Crystal; Case; Theory; d_min(Co-Al) at the Co solute [angstrom]; Local magnetic moment of the Co solute from Hirshfeld analysis [Bohr magnetons]; Atomic volume of the Co solute (Voronoi) [Å^3]
Co substituting for Sc at the Σ3 (112)[1-10] symmetric tilt grain boundary in L12 Al3Sc; most stable site, one solute atom per 1.64 nm²; r2SCAN; 2.43; 0.24; 14.1